ScAl₂N₃ [P3m1] was studied in MS2, where its volume equals 11.8 Å³ per atom.